Calculated properties

With PET-OMat-S (machine-learned potential), we obtain for hexagonal Ni5Mo (P-62m, no. 189) (remark: without LO-TO splitting) a highest optical phonon frequency at Γ of 287 1/cm. With PBEsol, we obtain for trigonal TlSrKCl6 (P312, no. 149) an E_f of -1.63 eV per atom. With PBEsol, we obtain for orthorhombic ordered Ge0.25Si0.75 (Cmcm, no. 63) a V/N of 20.6 A^3/atom. Calculations on orthorhombic TiCs2Se3 (Cmcm, no. 63) (+2% (010) biaxial strain) with PET-MAD-S 1.6 (machine-learned potential) (remark: without LO-TO splitting) yield a highest optical phonon frequency at Γ of 351 1/cm. With r²SCAN0, we obtain for monoclinic WV2O8 (Cm, no. 8) a computed min. direct gap of 4.012 eV. With r2SCAN, we obtain for MoS3 (Imma) a length of lattice vector a of 6.830 Å, a b lattice parameter of 8.056 Å, a cell parameter along the c axis of 5.608 Å, a ρ of 4.136 g cm⁻³, an average nearest-neighbor distance of 2.237 Å and a minimum first-shell distance around Mo of 2.324 Å. Calculations on monoclinic AgCu2Gd3O6 (C2/m, no. 12) with DD-RSH-CAM yield a magnetization M of 1.75 μ_B/atom. Experiment gives unstrained Nb3Sn (A15, Pm-3n) a band gap of 0 eV (a metal, no gap). Calculations on A15 niobium stannide (Pm-3n, no. 223) (under uniaxial strain of +1% in the [111] direction) with v2-sregTM yield a computed energy band gap of 0.00 eV. With mBJ, we obtain for rhombohedral perovskite potassium niobium oxide (under uniaxial strain of -1.5% in the [1-100] direction) a computed min. direct gap of 3.772 eV. With PBEsol, we obtain for Ba5Sr3Au4 (Cm) a V/N of 44.5 A^3/atom. With PBEsol, we obtain for trigonal Tl3Pd2 (P-3m1, no. 164) (remark: without LO-TO splitting) a highest optical phonon frequency at Γ of 151 1/cm. Experimentally, unstrained SiC (6H, P63mc) has a density of 3.21 g/cm³ (calculated from cell, X-ray). With HSE06, we obtain for trigonal SiC (silicon carbide) (P3m1, no. 156) (under uniaxial strain of +1.5% in the [11-20] direction) a length of lattice vector a of 3.078 Å, a cell parameter along the c axis of 12.55 Å, a ρ of 3.204 g cm⁻³, an average nearest-neighbor distance of 1.883 Å, a minimum first-shell distance around C of 1.882 Å and a largest C–ligand distance in the first coordination shell of 1.895 Å. With MACE-MPA-0 (machine-learned potential), we obtain for monoclinic AlGa3P3N (Pm, no. 6) a polycrystalline longitudinal elastic wave velocity vl of 5.866 km s⁻¹, a polycrystalline shear wave velocity of 3.273 km s⁻¹ and a Debye temperature ΘD from the average sound velocity of 414.0 K. Calculations on trigonal Sn4Si3C (P3m1, no. 156) with HSE06 yield a Debye temperature ΘD from the average sound velocity of 337.8 K. Calculations on cubic AlPt3 (under uniaxial strain of -2.25% in the [111] direction) with r2SCAN yield a lowest optical-branch frequency at the BZ center (negative for an imaginary mode) of 94.23 1/cm. With r2SCAN, we obtain for orthorhombic Mo9Ti2Ta (Immm, no. 71) an E_f of -0.14 eV per atom. With PET-OMAD-S (machine-learned potential), we obtain for BaPtTe (P63/mmc) an E_f of -1.07 eV per atom. Calculations on monoclinic TiLa2CaO6 (C2/m, no. 12) with PBEsol yield a polycrystalline shear wave velocity of 3.001 km s⁻¹ and a Debye temperature ΘD from the average sound velocity of 422.9 K. With HISS+SOC, we obtain for tetragonal In2GeS (I-42d, no. 122) a computed energy band gap of 1.00 eV. Calculations on rhombohedral CoIr2Ba (R3m, no. 160) with HSE06 yield a V/N of 22.9 A^3/atom. Calculations on cubic NdCd2Mg (Fm-3m, no. 225) with PBEsol+SOC yield a magnetization M of 0.87 μ_B/atom. Calculations on tetragonal GaCu2BS4 (I-4, no. 82) with r²SCAN+SOC yield a V/N of 16.2 A^3/atom. With rigid-ion Morse (force field), we obtain for monoclinic Ca2SiO4 (C2S) (P21/m, no. 11) (remark: doubtful) a lowest optical-branch frequency at the BZ center (negative for an imaginary mode) of -65.10 1/cm. Calculations on rhombohedral BiRbKCsF6 (R3, no. 146) with SevenNet-l3i5 (machine-learned potential) yield a bulk modulus of 25 GPa. Calculations on orthorhombic ScGe (scandium monogermanide) (Cmcm, no. 63) (+1.6% (001) biaxial strain) with HSE06 (remark: without LO-TO splitting) yield a highest optical phonon frequency at Γ of 265 1/cm. Calculations on trigonal TiVSiC3 (P3m1, no. 156) (pressurized to 3 GPa) with HSE06 yield a computed energy band gap of 0.00 eV. With mTASK, we obtain for Cs2H2S (C2/c) a computed energy band gap of 5.52 eV. Calculations on tetragonal ordered InP0.2Sb0.8 (I-4, no. 82) with PET-OMat-S+D3(BJ) (machine-learned potential) yield a GH of 20.23 GPa, a Young's modulus (Voigt–Reuss–Hill average) of 52.81 GPa, a C11 of 66.88 GPa, a C12 of 31.44 GPa, a C13 of 37.25 GPa and a C33 of 61.59 GPa. With r²SCAN+rVV10, we obtain for hexagonal Cu2Pt (P-62m, no. 189) (lattice fixed to that of NiCu2) an electronic DOS in a window of about ±0.2 eV centered on the Fermi energy of 0.386 states/eV per atom. With HSE12s, we obtain for monoclinic ordered Sn0.5Ge0.5Si4C (Cm, no. 8) a V/N of 17.8 A^3/atom. Calculations on tetragonal NbMg4O5 (I4/m, no. 87) with SG4 yield an electronic DOS in a window of about ±0.4 eV centered on the Fermi energy of 0.413 states/eV per atom. Calculations on cubic TlSr (Pm-3m, no. 221) with SCAN (remark: without LO-TO splitting) yield a highest optical phonon frequency at Γ of 83 1/cm.